Calculated properties

tetragonal Mg2SSe (P-4m2, No. 115) by r2SCAN -> volume 24.3 Å³ per atom
hexagonal Zr6MnIn2 (P-62m, No. 189) by SevenNet-l3i5 (machine-learned potential) -> volume 21.6 Å³ per atom
cubic Hf2MoPd (Fm-3m, No. 225) by PET-OMAD-S (machine-learned potential) -> volume 17.5 Å³ per atom
monoclinic Na2ZnSiSe2S2 (C2, No. 5) by r2SCAN -> volume 23.3 Å³ per atom
hexagonal HfC2 (P6/mmm, No. 191) by rev-vdW-DF2 -> volume 9.6 Å³ per atom
rhombohedral CdZn6S7 (R3m, No. 160) by r2SCAN -> volume 20.3 Å³ per atom
ScTiB4 (P6/mmm), 2 + 2 superlattice by PET-OMAD-S (machine-learned potential) -> volume 9.1 Å³ per atom
WTaRh6 (P-6m2) by r2SCAN+SOC -> volume 14.2 Å³ per atom
Zr3Ti2NbN6 (C2/m) by r2SCAN -> volume 11.1 Å³ per atom
orthorhombic Ba3SrBi2O (Immm, No. 71) by HSE06 -> volume 35.8 Å³ per atom
tetragonal MoPt4 (I4/m, No. 87) by MEAM (force field) -> volume 14.9 Å³ per atom
cubic HfAuZnIn (F-43m, No. 216) by r2SCAN+rVV10 -> volume 18.4 Å³ per atom
tetragonal V2In (I4/mmm, No. 139) by optB88-vdW -> volume 16.1 Å³ per atom
In3AlSb3As (Cm) by HSE06 -> volume 31.7 Å³ per atom
triclinic Ta5Mo (P-1, No. 2) by HSE06 -> volume 17.6 Å³ per atom
Sn7Ge (Cm), at 2 GPa by PET-OMat-S (machine-learned potential) -> volume 33.4 Å³ per atom
infinite-layer SrCuO2 (P4/mmm, No. 123), biaxially strained by -1.6% in the (001) plane by r2SCAN -> volume 12.8 Å³ per atom
orthorhombic CaYbCo4Ge4 (Cmmm, No. 65) by PBEsol (remark: doubtful: it relaxed to a cell whose proportions differ from the given one's by over 8%) -> volume 15.4 Å³ per atom
HfNb3C4 (Cmmm) by PET-OMat-S (machine-learned potential) -> volume 11.7 Å³ per atom
Al2NP (P3m1), at 4.5 GPa by PBEsol -> volume 14.4 Å³ per atom
tetragonal Ga2S2Te (I41md, No. 109) by LDA -> volume 24.2 Å³ per atom
tetragonal TaNiCu2 (P4/mmm, No. 123) by PET-OMat-S (machine-learned potential) -> volume 13.1 Å³ per atom
rhombohedral Rb2KAu3Bi2 (R-3m, No. 166), external pressure of 1 GPa by MACE-MPA-0 (machine-learned potential) -> volume 33.1 Å³ per atom
tetragonal Rb2TiBr4Cl2 (I4/mmm, No. 139) by r2SCAN -> volume 31.2 Å³ per atom